First-principles data

formula & space group & case & method & magnetic moment per atom [μB per atom] \\
\hline
tavorite LiHFePO$_5$ & - & spin-polarized, FM & PBE & 0.6 \\
K$_4$CrPtF$_{12}$ & R$\bar{3}$m & under biaxial strain of +1.5% in the (0001) plane & PBE & 0.1 \\